formula  space group  case  theory  remark  result
CuSbTe2  R-3m  -  PBEsol  -  formation energy -0.02 eV/atom
In3Pt3Sn2  Pmm2  -  PBE  doubtful: the k-mesh, or the interpolation on it, may be too coarse  longest distance from In to its first shell of neighbours 3.210 Å
AuCl6Rb2Y  Fm-3m  -  SevenNet-0 (machine-learned potential)  -  formation energy -1.76 eV/atom
GaSb3N4  P-43m  -  AM05  -  volume 16.4 Å³/atom
Ag3InSe2  Pmmm  -  PBE+D4  doubtful: the k-mesh, or the interpolation on it, may be too coarse  density of states within about 0.2 eV of the Fermi level 0.397 states/eV per atom
FeIr3  Pm-3m  -  LDA  not the ground state  density of states within about 0.2 eV of the Fermi level 1.514 states/eV per atom; spin polarisation near the Fermi level 11.08 %; largest spin moment on one atom 1.425 μB
Ca2CdZnO4  P4/mmm  -  SevenNet-0 (machine-learned potential)  without LO-TO splitting  highest zone-center phonon 419 cm-1
In2Ge2O7  Fd-3m  +3.6% biaxial strain in the (001) plane  r²SCAN  doubtful  hole mass (harmonic mean over directions) 1.148 m_e; energy relative to the unstrained cell 35.30 meV/atom
CdTaVO6  P-1  P-1 order with 67% unlike pairs  r²SCAN  doubtful  hole mass (harmonic mean over directions) 1.439 m_e
GeSi2O6  C222  -  PBEsol  doubtful: it includes the strain energy of another functional's geometry  formation energy -2.46 eV/atom
alpha-Ti  -  (0001)-plane biaxial strain: -2.4%  SevenNet-0 (machine-learned potential)  -  energy relative to the unstrained cell 4.091 meV/atom; mean in-plane stress, positive in tension -1.532 GPa
Ni2Ge  P63/mmc  on the lattice of Ni2Si  LDA  -  largest spin moment on one atom 0.000 μB
NiPt  R-3m  applied [0001]–[11-20] shear of +4.5%  PET-OMat-S (machine-learned potential)  -  energy relative to the unstrained cell 7.096 meV/atom; shear stress 3.757 GPa
InAlP2  P3m1  on the lattice of GaAlP2  PET-MAD-S 1.6 (machine-learned potential)  -  bulk modulus 122 GPa
K2PbBr6  P4/mnc  -  PBE+D3(BJ)  -  hole mass (harmonic mean over directions) 1.325 m_e
cubic perovskite Cl3KPb  -  -  LAK  -  hole mass (harmonic mean over directions) 0.247 m_e; shear modulus (Hill average) 7.80 GPa; Young's modulus (Hill average) 21.11 GPa; elastic constant C11 56.67 GPa; elastic constant C12 7.66 GPa
HfMoSi4W2  Pmmm  under an applied pressure of 10 GPa  PBEsol  -  density of states within about 0.2 eV of the Fermi level 0.523 states/eV per atom
IrRu3  Pmm2  -  revTPSS  -  density of states within about 0.2 eV of the Fermi level 0.853 states/eV per atom
GaNaS2  P-6m2  -  PBE+D3(BJ)  -  density 2.728 g/cm³; mean distance to the nearest neighbour 2.466 Å; lattice constant a 3.651 Å; lattice constant c 16.54 Å; mean distance from the Na site to its 4 nearest neighbours 2.789 Å
BiSbSnTe4  -  2D slab  HSE06@PBE  -  electron affinity 4.25 eV
HfO8Si2Zr  Pmm2  keeping the HfZrTi2O8 lattice  PBEsol  -  calculated smallest direct gap 1.532 eV
AsO6Pb2Ta  Fm-3m  -  PBE  -  formation energy -1.62 eV/atom
NbO6Pb2Zr  Fm-3m  uniaxial strain ∥ [110]: +0.5%  r2SCAN+rVV10  -  calculated band gap 0.00 eV
L12-ordered Au3Cu  -  -  WC  -  mean Fermi velocity 9.340 10⁵ m/s